Simulation summary

Compound; Space group; System; Theory; Remark; Result
NH₂ on the (111) surface of copper; -; -; rev-vdW-DF2; -; "closest N(ads)–Cu(surf) contact 1.97 Å; adsorbate N–H bond length 1.02 Å"
Si-O scission by HF with H₃O⁺ (aqueous, HSQ cluster model SiH₃-OSiH₃); -; associative route in 1 M pre-associated etchant with 3 extra explicit solvent waters; ωB97M-V/SMD//B3LYP-D4; this method missed its lab check; "Gibbs free energy barrier at 25 °C (largest rise from the reactants or any preceding minimum) 55.2 kJ/mol; log₁₀(k_TST/s⁻¹) per bond (25 °C, [preassociated etchant] = 1 M) 3.1"
the gas-phase reaction BH2 → BH + H; -; -; a collision-limit estimate on CCSD(T)//PBE0-D3(BJ); not checked against measurements; "log10 of an upper bound on the high-pressure rate constant in s⁻¹ at 200 °C -21.2; log10 of an upper bound on the high-pressure rate constant in s⁻¹ at 300 °C -14.7; log10 of an upper bound on the high-pressure rate constant in s⁻¹ at 400 °C -10.2"
a-In–Ga–Zn–O with cation ratio In:Ga:Zn = 2:2:1; -; "O atom (bonded to 2 In, 1 Ga and 1 Zn; to 1 In, 1 Ga and 1 Zn without the defect; 3.24 Å from the defect) at interstitial H (charge -1; as a hydroxyl; nearest metals Ga at 2.4 Å, In at 2.6 Å, In at 2.7 Å, In at 3.2 Å and In at 3.2 Å)"; DFT (r2SCAN); "not checked against measurements; a learned potential made the glass; metals trap two of the electrons, and in HSE06 such forms are almost never as stable as charge +1; includes a lasting rearrangement of the glass; without the cell's charged background, about 0.2 eV higher per unit of positive charge; with the core hole its sign may differ"; "O 1s XPS binding energy shift (initial-state approximation) referenced to the mean of all O sites in the defect-free film -0.33 eV; O 1s binding energy shift without final-state effects, relative to the same atom in the absence of the defect -0.06 eV"
tantalum carbide; Fm3̄m; nitrogen trapped by the carbon vacancy, N at a site neighboring 6 Ta; DFT (r2SCAN); -; "net Bader charge of nitrogen -1.78 e; N Bader volume 11.4 Å³"
diamond cubic Si; Fd-3m; Zr on Si's site, neutral, Zr relaxed off the site, 1e20 defects/cm³; r2SCAN + T-matrix and Boltzmann transport; this method missed its lab check; "LTC at 300 K with the defect modelled solely by its mass difference ΔM 89.9 W/m-K; phonon thermal conductivity at 300 K with defect-induced force-constant changes but no mass difference 80.1 W/m-K"
IGZO; P2/m; zinc–zinc defect pair (Zn_{Ga}–Zn_{Ga}), Ga and Zn ordered in rows, charge -1, spin 1/2, about Cs symmetry, nucleus: O with 3 Zn at 2.00 to 2.04 Å, with the most spin; hybrid DFT (HSE06); -; local p-channel spin population (PAW-sphere projection) 0.662 electrons
hydrogenated amorphous silicon carbonitride (SiCN:H) with 39% H (modelled as Si36N22C28H54); -; reaction Si-CH3 + H2 → Si-H + CH4 of one molecule with one Si-CH3 bond, at one 1.87 Å bond picked as typical, with the attacked Si bonded to 1 H and 3 C, and the leaving C to 3 H and 1 Si at angles of 105°, 113° and 114° to the bond, at the transition state; r2SCAN+rVV10; "the glass is a bond-switching model; other bonds change too"; "imaginary wavenumber ν̃‡ with the spectator glass atoms fixed 1296 cm-1; distance of the departing carbon atom from the attacked silicon atom 2.18 Å; distance from the molecule-derived attacking H to the attacked Si site 1.75 Å; distance between the attacking H of the molecule and the transferred H 1.10 Å; leaving C–transferred H separation 1.37 Å"
holes self-trapped as a peroxide in the +2 charge state in amorphous indium zinc oxide (In:Zn atomic ratio 2:1); -; on atoms within a few Å of an O site at the top of the valence band, originally bonded to Zn at 1.98 Å, Zn at 1.98 Å, In at 2.09 Å, In at 2.21 Å, Fermi level at the conduction band minimum, against the perfect film; DFT (r2SCAN); "a learned potential made the glass; not checked against measurements, and a related check on crystals missed; one site in one model; the holes would rather be in the valence band"; formation energy in charge state +2 2.09 eV
pristine (101) facet of anatase TiO₂; -; ligand transfer O* + SO2Cl2 → O-SO2Cl* + Cl*, which hands Cl to a top Ti atom (originally bonded to 5 O), cell area 1.55 nm²; r2SCAN+rVV10; not checked against measurements; "pre-reaction adsorption energy, negative for a bound state -0.67 eV; energy change from the separated reactants to the product -1.64 eV; reaction energy ΔE = E(product) − E(separated reactants), most favorable site found -2.02 eV"
amorphous In-Ga mixed oxide with a molar In-to-Ga ratio of 1:1; -; "Ga atom (bonded to 4 O; 3.74 Å from the defect) at an O vacancy holding one H (charge +1; as H on metal; the missing O was bonded to 4 In; nearest metals In at 2.2 Å, In at 2.3 Å, In at 2.4 Å, In at 2.5 Å and In at 3.7 Å)"; DFT (r2SCAN); "such values missed their lab check; a learned potential made the glass"; "⁷¹Ga QCC (C_Q) -9.4 MHz; electric-field-gradient (EFG) asymmetry η 0.51"
LiAuSn; P6₃/mmc; r2SCAN-relaxed structure; LAK + Boltzmann transport with a constant relaxation time; the same calculation in r2SCAN missed its lab check on Hall coefficients for a constant mean free path; "low-field Hall coefficient R0 for H ∥ a at T = 295 K 1.68 ×10⁻¹⁰ m³/C; low-field ordinary Hall coefficient RH at 295 K for B ∥ c 6.13 ×10⁻¹⁰ m³/C; direction-averaged ordinary low-field Hall coefficient RH at 295 K (negative for electrons) 3.16 ×10⁻¹⁰ m³/C"
bare TiN(100) slab; -; "tricarbonyl(trimethylenemethane)ruthenium adsorbed on a full inhibitor layer of benzenethiol (bound by PhSH → C6H5S* + ½ H2; 2.8 per nm²), less one molecule per cell,, supercell area of 1.78 nm²"; transition-state theory on optB88-vdW//r2SCAN+rVV10; "not checked against measurements; its electronic state is in doubt; with estimated vibrations"; "Arrhenius Ea for molecular desorption at 250 °C 1.16 eV; log10[k_des,mol (s⁻¹)] at 150 °C 5.6; log10[k_des,mol (s⁻¹)] at 250 °C 8.2; log10[k_des,mol (s⁻¹)] at 350 °C 10.0"
O(2×2)/Ru(0001) surface with hcp-site O at 1/4 ML coverage; -; "surface O atom (bonded to 3 Ru, and to Ta of the adsorbate; 0.1 Å above the adsorbate-free surface's top heavy atom) beside intact adsorbed TaCl5, surface concentration Γ = 0.99 nm⁻²"; r2SCAN ΔSCF on r2SCAN+rVV10 geometries; its lab check passed, but had no case like this; O 1s XPS peak position on a Fermi-referenced binding-energy scale calibrated with one measured line 531.01 eV
Si₀.₅Ge₀.₅(100)-(2×1), one H on each dimer atom, with 4.9 H nm⁻² subsequently substituted by Br; -; cell area 1.23 nm²; HSE06//r2SCAN+rVV10; "one random arrangement of the alloy; r2SCAN+rVV10 missed its lab check on level shifts"; surface-modification-induced change in vacuum level relative to the electrostatic potential at the slab center 0.93 eV
clean (110) surface of RuAl; -; "surface Ru atom (bonded to 6 Al and 4 Ru, and to O of the adsorbate; 0.1 Å above the adsorbate-free surface's top heavy atom) beside intact adsorbed CO2, surface concentration Γ = 1.00 nm⁻²"; r2SCAN on r2SCAN+rVV10 geometries; -; "ground-state q_Bader(Ru) -1.36 e; net Bader charge of the core-ionized ruthenium atom, core-hole charge included -1.25 e"
baddeleyite-type hafnia; -; silver interstitial (Agᵢ), spin state with total moment 1 μB for defect charge +2 and 0 μB for defect charge +1; DFT (r2SCAN); "one vibration describes it poorly; the host also self-traps holes; from an extrapolated curve; such barriers missed their lab check, and real ones can be far lower"; "height of the crossing point above the initial-state minimum in the configuration coordinate diagram, hole capture at q = +1 0.03 eV; activation barrier for capture of a hole at charge +1, Marcus model 0.03 eV"
gas-phase ligand exchange MoO2(acac)2 + Si2H6 → MoH(O)2(acac) + CH3C(O)CHC(CH3)OSiH2SiH3; -; acac: acetylacetonate; ωB97M-V//ωB97X-D3(BJ); -; "quantum tunnelling correction factor at 100 °C from the Eckart model for the highest transition state 1; quantum tunnelling correction factor at 200 °C from the Eckart model for the highest transition state 1; quantum tunnelling correction factor at 300 °C from the Eckart model for the highest transition state 1; quantum tunnelling correction factor at 400 °C from the Eckart model for the highest transition state 1"
a-In–Ga–Zn–O with cation ratio In:Ga:Zn = 1:3:2; -; "O atom (of a hydroxyl; neighbours Zn at 2.08 Å (which has 5 O), In at 2.27 Å (6 O), In at 2.32 Å (6 O); H at 0.971 Å; 0.97 Å from the defect) at interstitial H (charge +1; as a hydroxyl; nearest metals Zn at 2.4 Å, In at 2.5 Å, In at 2.8 Å, Ga at 2.9 Å and Zn at 2.9 Å), 1 eV line broadening, absolute energy scale set by the measured peak of ZnO"; LAK with a full core hole on r2SCAN geometries; "not checked against measurements; a learned potential made the glass"; "O K-edge σ_abs at peak 1 of 2 1.34 Mb; O K-edge XAS intensity at the top of peak 2 of 2 (as a cross section) 0.94 Mb"
gas-phase reaction [In(NHtBu)3]2 → 2 In(NHtBu)3; -; -; ωB97M-V//PBE0-D3(BJ); not checked against measurements; "dissociation enthalpy (T = 298 K) 216.2 kJ/mol; free energy change ΔG for the reaction at 298 K, 1 bar 140 kJ/mol; free energy change ΔG for the reaction at 500 K, 1 bar 87 kJ/mol; free energy change ΔG for the reaction at 700 K, 1 bar 35 kJ/mol"
Hf₀.₅Zr₀.₅O₂ in the tetragonal P42/nmc structure with Ca replacing 3.12% of the cations, charge-balanced by vacancies on 1.56% of the O sites; -; -1% biaxial strain relative to the polar phase's (001) plane, lowest-energy orientation for this phase, one Zr₁₆Hf₁₅CaO₆₃ SQS cell; HSE06 on r2SCAN+rVV10 geometries; not checked against measurements; "HOMO energy relative to the polar Pca2_1 film, anion-aligned -0.04 eV; conduction band edge relative to that of the polar Pca21 film, with levels aligned at the anions 0.43 eV"
Mn + Sr system (two neutral atoms in free space); -; lowest-energy electronic solution found, head-on encounter, energy as ECM; scalar-relativistic LDA; not checked against measurements; "minimum internuclear distance at a collision energy of 1 eV 1.894 Å; minimum internuclear distance at a collision energy of 3 eV 1.714 Å; minimum internuclear distance at a collision energy of 10 eV 1.491 Å; minimum internuclear distance at a collision energy of 30 eV 1.269 Å; minimum internuclear distance at a collision energy of 100 eV 1.018 Å; minimum internuclear distance at a collision energy of 300 eV 0.801 Å"
h-BN; P63/mmc; interstitial Si, with the pure elements as reservoirs; r2SCAN+rVV10 with HSE06 band edges; "a lower state may be missing; not checked against measurements"; "energy of defect formation with the Fermi level at the gap centre 6.49 eV; lowest-formation-energy charge state at midgap 0.00 e"
gaseous CH3OO; -; name: methylperoxyl radical; ωB97M-V//ωB97X-D3(BJ); -; adiabatic electron affinity 1.03 eV